First-principles data

r²SCAN+rVV10 shifted to the HSE06 gap run on C4H5NO2S2 in P212121, orthorhombic finished: refractive index at long wavelengths = 1.87, electronic permittivity = 3.49, refractive index at 589 nm = 1.92, birefringence at long wavelengths = 0.070, birefringence at 589 nm = 0.080, Abbe number = 22
r2SCAN run on Sm2Mo2C3 in C2/m, monoclinic (remark: metallic, and in good metals electrons carry most of the heat) finished: bulk over shear modulus = 2.24, longitudinal sound speed = 5.62 km/s, transverse sound speed = 2.97 km/s, mean sound speed = 3.32 km/s, Debye temperature = 396 K, minimum lattice thermal conductivity = 1.0 W/(m K)
r2SCAN run on RbLaGe(CN2)4 in I-4 finished: quadrupole coupling size (La) = 26.5 MHz, highest NQR line (La) = 5.67 MHz, field gradient Vzz (Ge) = -0.25 ×10²¹ V/m², field gradient's asymmetry (Ge) = 0.00, quadrupole coupling size (Ge) = 1.20 MHz, highest NQR line (Ge) = 0.200 MHz
HSE06 run on MgHg2Te3 in Cc finished: calculated band gap = 1.05 eV